[harmonic transition-state theory on rev-vdW-DF2] scission of surface-bound Mo(C2H5)I3 into surface-bound MoI3 and C2H5 on Mo(110) (remark: this method missed its lab check on barriers; the barrier may be too low, as DFT didn't follow the whole path): log10 k_fwd (s⁻¹) at 200 °C = 9.6, log10 k_fwd (s⁻¹) at 300 °C = 10.2, log10 k_fwd (s⁻¹) at 400 °C = 10.5
[harmonic transition-state theory on r2SCAN+rVV10//rev-vdW-DF2] CN(ads) → C(ads) + N(ads) on Ru(10-11) (remark: the same calculation in rev-vdW-DF2 missed its lab check on barriers): log10 k_fwd (s⁻¹) at 200 °C = 0.6, log10 k_fwd (s⁻¹) at 300 °C = 2.8, log10 k_fwd (s⁻¹) at 400 °C = 4.4, lg(k_rev/s⁻¹) at 300 °C, site-normalised, unit coverages = -6.6
[harmonic transition-state theory on rev-vdW-DF2] PF2O(ads) → PF2(ads) + O(ads) on the Rh(211) surface (remark: this method missed its lab check on barriers): log10 k_fwd (s⁻¹) at 200 °C = 3.8, log10 k_fwd (s⁻¹) at 300 °C = 5.4, log10 k_fwd (s⁻¹) at 400 °C = 6.5, lg(k_rev/s⁻¹) at 300 °C, site-normalised, unit coverages = 7.6